Computed values

formula & space group & functional & remark & electron effective mass [electron masses] \\
\hline
H$_4$SnNBr$_3$ & R3 & GAM & - & 0.83 \\
LiYF4 & P4/mmm & LDA & doubtful & 1.10 \\